Computed values

crystal, case, theory, remark, result
bare Co(0001), "surface Co atom (bonded to 9 Co, and to C and W of the adsorbate; 0.1 Å above the adsorbate-free surface's top heavy atom; one of 2 alike) beside intact adsorbed W(CO)6, coverage 1.19 per nm²", r²SCAN on r²SCAN+rVV10 geometries, "at best metastable, as a reacted form is lower", "Bader charge on Co in the ground state -0.01 e; Co Bader charge (core-hole state, incl. hole charge) -0.08 e; spin magnetic moment localised on the cobalt site in the ground state (GS) 1.31 μ_B; Co atomic spin moment (core-hole state) 0.25 μ_B"
"CoSi2(111) (bare, Si-Co-Si termination)", "surface Co atom (bonded to 7 Si, and to I of the adsorbate; 0.5 Å below the adsorbate-free surface's top heavy atom) beside reacted HfI4 (split into HfI3 (on Co and Si) and I (on Co and Si)), coverage 0.91 per nm²", r²SCAN on r²SCAN+rVV10 geometries, other products may be lower, "Bader charge on Co in the ground state -0.89 e; Co Bader charge (core-hole state, incl. hole charge) -0.63 e"